DFT results

formula	case	theory	remark	electric quadrupole interaction constant C_Q(⁶⁷Zn) [MHz]	electric field gradient asymmetry parameter
a-InGaZnO₄ (cooling rate 270 K/ps)	Zn atom (with a share of the trapped electrons; neighbours O at 2.13, 2.15, 2.17 and 2.18 Å; nearest metal In at 2.64 Å; 2.59 Å from the defect) at interstitial H (charge -1; as a hydroxyl; nearest metals Ga at 2.5 Å, Ga at 2.6 Å, Zn at 2.6 Å, Ga at 2.8 Å and Zn at 2.9 Å)	HSE06 on r2SCAN geometries	such values missed their lab check; a learned potential made the glass; it may ionize in a larger cell; metals trap two of the electrons, and in HSE06 such forms are almost never as stable as charge +1	17.0	0.61